First-principles data

We ran r2SCAN on the (11-1) surface of alpha-Bi2O3 (top layer O, then Bi, Bi, O and BiO2) and found that its calculated gap at face is 2.76 eV.
When chlorine hopping between interstitial positions in β-Ga2O3 in C2/m, no. 12 (q=-1) is calculated with r2SCAN, the migration barrier (along [0 1 0]) is 0.21 eV, the upper bound on the migration barrier (within the (2 0 -1) plane) is 2.34 eV and the upper bound on the migration barrier (in all three dimensions) is 2.44 eV.
When the (110) surface of Ba3AlO5 in I4/mcm (ending in Ba over Ba2O2) is calculated with r2SCAN, the work function is 2.5 eV.
When Ba on Ti's site in anatase TiO2 in I41/amd is calculated with DD-RSH-CAM, the transition level above valence band (0/-1) is 2.79 eV, the transition level below conduction band (0/-1) is 1.85 eV, the transition level above valence band (-1/-2) is 2.80 eV and the transition level below conduction band (-1/-2) is 1.84 eV.